Simulation summary

| crystal | symmetry | method | result |
|---|---|---|---|
| LiGeON | Pca2$_{1}$ | r2SCAN+rVV10 | crystallographic density D$_{x}$ 4.23 g/cm3; E$_{compound}$ − E$_{competing}$ phases -12 meV atom⁻¹; E$_{coh}$ 4.69 eV per atom |
| Li$_{2}$Cr$_{2}$O$_{7}$ | C2/m | r2SCAN meta-GGA | E$_{form}$ -1.96 eV per atom |